Hf2SeS3 in Pm; HSE06+D3(BJ); energy of mixing from HfS2 and HfSe2 in the R-3m structure 2.308 meV/atom